Computed values

crystal	space group	case	functional	computed electronic band gap [eV]
monoclinic Ga₂GeSiO₇	Cm, #8	(010) slab, 12.2 Å slab	DFT-PBE	1.9